DFT results

Calculations on monoclinic CeCm5N6 (C2/m) with r2SCAN yield a mean Ce Bader volume of 17.0 Å³, a mean Bader volume per curium atom of 17.8 Å³ and a mean N Bader volume of 14.2 Å³.
With r2SCAN, we obtain for tetragonal SrMgZnIn2 (I-4m2) a mean Sr Bader volume of 21.6 Å³, a mean Mg Bader volume of 8.5 Å³, a mean Zn Bader volume of 24.3 Å³ and a mean In Bader volume of 37.8 Å³.
Calculations on cubic NaCu3TiSe4 (P-43m) with r2SCAN yield a mean Na Bader volume of 9.6 Å³, a mean Cu Bader volume of 16.4 Å³, a mean Ti Bader volume of 10.1 Å³ and a mean Se Bader volume of 33.1 Å³.
With r²SCAN+U+rVV10, we obtain for triclinic RbBaFe2Br8 (P-1) a mean Rb Bader volume of 31.8 Å³, a mean Ba Bader volume of 28.2 Å³, a mean Fe Bader volume of 13.2 Å³ and a mean Br Bader volume of 38.5 Å³.